First-principles data

1. F-terminated amorphous HfO$_{2}$ (6.7 F nm⁻²), HfCl4 adsorbed, surface cell area 1.19 nm², p = 10 Pa: transition-state theory on r2SCAN+rVV10 (remark: not checked against measurements; includes a rearrangement of the surface; one patch of a glass that a learned potential made; the slab has a lower form) log10 θ$_{eq}$ of the intact molecule at 250 °C, neglecting reactions 0.0